DFT results

Within one-shot HSE06 on r2SCAN+rVV10 orbitals and geometries, a Pbcn GeO2 (001) slab model (α-PbO2 prototype, 6 cation layers, no substrate) (orientation referred to a 4.3 Å × 5.3 Å × 4.8 Å cell, 2×1 periodic cell, after adsorption of 2 H2O per 46 Å² on each face) (remark: not checked against measurements) is found to have a total energy referenced to the bulk P42/mnm rutile phase and isolated H2O molecules (T = 0 K) of 223.0 meV per cation and an energy of the parent bulk crystal relative to bulk rutile (P42/mnm) of 115 meV per cation.